Simulation summary

According to PET-OMat-S (machine-learned potential), Ba2VRuO6 (P4/mmm, no. 123) has an elastic stiffness coefficient c44 of 94.06 GPa.
According to DFT-PBEsol, cubic vanadium carbide has an elastic stiffness coefficient c44 of 199.9 GPa, a polycrystalline Poisson's ratio ν (Hill average) of 0.217, a polycrystalline longitudinal sound velocity of 10.31 km s⁻¹, a shear sound speed (polycrystalline) of 6.200 km s⁻¹ and a Debye characteristic temperature from elastic data of 991.2 K. Measurements on it find a Poisson's ratio of 0.22 (298 K).
At the PET-MAD-S 1.6 (machine-learned potential) level, Sn2Si3CGe4 (R3m, no. 160) shows an elastic stiffness coefficient c44 of 29.86 GPa, a polycrystalline Poisson's ratio ν (Hill average) of 0.316, a H_V (empirical estimate) of 4.595 GPa, a polycrystalline longitudinal sound velocity of 4.875 km s⁻¹, a shear sound speed (polycrystalline) of 2.531 km s⁻¹ and a Debye characteristic temperature from elastic data of 301.8 K.
At the PET-OMat-S (machine-learned potential) level, Ga7P4As3 (R3m, no. 160) shows an elastic stiffness coefficient c44 of 38.84 GPa, a polycrystalline Poisson's ratio ν (Hill average) of 0.233, a H_V (empirical estimate) of 6.589 GPa, a polycrystalline longitudinal sound velocity of 5.280 km s⁻¹, a shear sound speed (polycrystalline) of 3.116 km s⁻¹ and a Debye characteristic temperature from elastic data of 366.4 K.
According to DFT-r2SCAN, ordered Sn0.25Si0.25Ge0.5 (P-4m2, no. 115) (remark: doubtful: differences from other cells or methods may come from unequal k-meshes, smearings or other settings) has an elastic stiffness coefficient c44 of 56.66 GPa.
According to PET-OMat-S (machine-learned potential), silver antimony sulfide (R3m, no. 160) has an elastic stiffness coefficient c44 of 4.07 GPa, a polycrystalline Poisson's ratio ν (Hill average) of 0.413, a polycrystalline longitudinal sound velocity of 3.664 km s⁻¹, a shear sound speed (polycrystalline) of 1.407 km s⁻¹ and a Debye characteristic temperature from elastic data of 164.2 K.
At the SevenNet-0 (machine-learned potential) level, La3LuO6 (R-3, no. 148) shows an elastic stiffness coefficient c44 of 38.71 GPa, a polycrystalline Poisson's ratio ν (Hill average) of 0.343, a polycrystalline longitudinal sound velocity of 5.109 km s⁻¹, a shear sound speed (polycrystalline) of 2.498 km s⁻¹ and a Debye characteristic temperature from elastic data of 323.2 K.
According to PET-OMAD-S (machine-learned potential), VWMo2Si8 (I-4m2) has an elastic stiffness coefficient c44 of 165.8 GPa.